{"compound": "InAlP2", "space_group": "P-4m2", "method": "GFN1-xTB (tight binding)", "cell volume per atom [Å³ per atom]": 24}
{"compound": "GdCu8P4", "space_group": "I4/m", "method": "PBE+U", "unit cell dimension a [Å]": 9.902, "c-axis length [Å]": 3.828}
{"compound": "Cr2WMoN4", "space_group": "Cm", "method": "LAK", "calculated energy band gap [eV]": 0.0}
{"compound": "MgZnO₂", "space_group": "P3m1", "method": "vdW-DF-cx", "directional harmonic mean hole mass ⟨1/m_h*⟩⁻¹ [m_e]": 1.243}
{"compound": "TiGe", "space_group": "P-3m1", "method": "PBEsol", "formation enthalpy [eV/atom]": 0.1}
{"compound": "NbPO₅ (niobium oxyphosphate)", "space_group": "Cc", "system": "cell parameters taken from NbSbO₅", "method": "PBE", "electron effective mass m* [m_e]": 0.76}
{"compound": "MgCdCu₂O₄", "space_group": "P4mm", "method": "LAK", "average DOS within approximately ±0.2 eV of the Fermi level [states/eV per atom]": 0.217}
{"compound": "AgBiCl₄", "system": "ultrathin sheet", "method": "HSE06@PBE", "electron affinity χ [eV]": 4.2}